| Crystal | Symmetry | System | Theory | Remark | Isotropic ⁹¹Zr hyperfine coupling a [MHz] |
|---|---|---|---|---|---|
| monoclinic ZrO2 | P21/c | Mg on Zr's site next to Y on Zr's site, charge 0, spin 1/2, about C1 symmetry, nucleus: Zr with 7 O at 2.11 to 2.28 Å, 3.12 Å from the atom with the most spin | r2SCAN on HSE06 geometries | the isotropic part is numerically unsure by about 3 MHz; the isotropic part lacks core polarization; in a test radical the isotropic part was over 25% off the all-electron value | 3.85 |